DFT results

trigonal NiCo2Mo3Si3 (P3m1, #156), +2% uniaxial strain along [1-100], other dimensions held / AM05 / N(E) within ~0.2 eV of EF: 0.623 states/eV per atom
tetragonal AlIrTiCa (P4/nmm, #129), -1% biaxial strain in the (110) plane / LDA (remark: doubtful: the average over energy may be far from the value at the Fermi level itself, and can even change the other way) / N(E) within ~0.2 eV of EF: 0.341 states/eV per atom
monoclinic In4La3Ge2 (C2/m, #12), -1.5% biaxial strain in the (001) plane / HSE06 / N(E) within ~0.2 eV of EF: 0.295 states/eV per atom / energy relative to the unstrained structure: 6.602 meV atom⁻¹ / average in-plane stress (σxx + σyy)/2 (tensile > 0): -2.659 GPa
tetragonal Ni2Pd2Co3Mn (P-4m2, #115) / HSE12s / N(E) within ~0.2 eV of EF: 0.353 states/eV per atom / spin polarization P close to the Fermi level: -44.59 % / largest atomic spin magnetic moment: 4.173 μB
tetragonal ordered Sn0.625Si0.375 (P-4m2, #115), +2.25% shear strain between [110] and [001] / LDA / N(E) within ~0.2 eV of EF: 0.112 states/eV per atom
cubic ZnCoRhTi (F-43m, #216) / WC / N(E) within ~0.2 eV of EF: 0.200 states/eV per atom / avg. Fermi velocity vF: 3.729 10⁵ m/s
ZnTe (P63/mmc), started as NiAs type / LDA / N(E) within ~0.2 eV of EF: 0.288 states/eV per atom / avg. Fermi velocity vF: 5.945 10⁵ m/s / relative energy E_rel (reference: P63/mmc structure): 35.13 meV atom⁻¹
cubic ZnCo2Fe (Fm-3m, #225) / WC / N(E) within ~0.2 eV of EF: 0.765 states/eV per atom / avg. Fermi velocity vF: 2.578 10⁵ m/s / spin polarization P close to the Fermi level: -49.38 % / largest atomic spin magnetic moment: 2.675 μB
tetragonal NiPrSi (P4/nmm, #129) / PBEsol / N(E) within ~0.2 eV of EF: 2.378 states/eV per atom / spin polarization P close to the Fermi level: 72.23 % / largest atomic spin magnetic moment: 1.965 μB
triclinic Mo2W (P-1, #2) / LDA / N(E) within ~0.2 eV of EF: 0.584 states/eV per atom
tetragonal WZr8 (I4/mmm, #139), +0.5% biaxial strain in the (001) plane / HSE12 / N(E) within ~0.2 eV of EF: 1.167 states/eV per atom
tetragonal HgGeBi2 (I-42d, #122), +1.6% uniaxial strain along [110] / r2SCAN / N(E) within ~0.2 eV of EF: 0.150 states/eV per atom / energy relative to the unstrained structure: 0.994 meV atom⁻¹ / stress along the uniaxial loading direction (positive for tension): 0.590 GPa